Calculated properties

r²SCAN gives the (010) surface of Ru$_{3}$Sr$_{4}$O$_{12}$ in Pmn2$_{1}$, no. 31 a surface energy σ of 0.60 J m-2.